Calculated properties

When the Va_Te^{×} defect (site 5 of 5) in tetragonal BiLa4Te7 (P-4m2) (24-atom cell) is calculated with HISS, the density of states N(E) averaged over approximately E_F ± 0.4 eV is 0.240 states/eV per atom. We ran r2SCAN on tetragonal HfInNb (I4mm) and found that its density of states N(E) averaged over approximately E_F ± 0.2 eV is 1.012 states/eV per atom and its mean carrier speed at the Fermi energy is 2.434 10⁵ m/s. When orthorhombic Ir2Ni (110) (Immm) (13.0 Å film) is calculated with PBEsol, the specific surface energy is 2.48 J/m2. When the Ag_Cu defect (3-fold site) in monoclinic Ca2Cu4LaSi4 (C2/m) (1 in 12) is calculated with MS-PBEl, the density of states N(E) averaged over approximately E_F ± 0.4 eV is 0.427 states/eV per atom. When rhombohedral HfN4NbZr2 (R3m) is calculated with r2SCAN, the lattice parameter along the a axis is 3.199 Å, the lattice parameter c is 31.43 Å, the mass per unit volume is 9.119 g/cm³, the mean nearest-neighbour distance is 2.249 Å and the minimum atomic pair distance r_min is 2.223 Å. We ran r2SCAN+rVV10 on tetragonal Cr3V5 (110) (P4/mmm) (6.1 Å film) and found that its calculated band gap is 0.00 eV. We ran PBEsol on rhombohedral FeGe2Y (R-3m) (remark: not the ground state) and found that its V/N is 17.0 Å^3/atom. When a (101)-oriented film of CaPt5Y4 (about 10 Å thick ({510} on the underlying cubic axes), with Au for the outermost Pt) is calculated with r2SCAN, the density of states N(E) averaged over approximately E_F ± 0.2 eV is 0.547 states/eV per atom. When Y3Ge2 (P4/mbm) is calculated with HSE06 (remark: doubtful: it includes the strain energy of another functional's geometry), the E_form is -0.91 eV atom⁻¹. When a two-dimensional (2D) nanosheet of orthorhombic Cl2MoO2 (Pmc2_1) (1 layer) is calculated with rVV10, the VBM depth below vacuum is 8.15 eV. We ran LDA on Fe substituting for Rh in NbRhCo2 (P4/mmm) (1 in 8) (remark: doubtful: the cells may differ in a second way, such as a distortion that only some of them made, so their differences needn't come from the stated change) and found that its density of states N(E) averaged over approximately E_F ± 0.4 eV is 1.070 states/eV per atom. We ran r2SCAN on the N_i^{×} defect in hexagonal Al2BFe6 (P-62m) (27-atom cell, from the pure elements) and found that its defect formation enthalpy ΔH_f is 0.33 eV.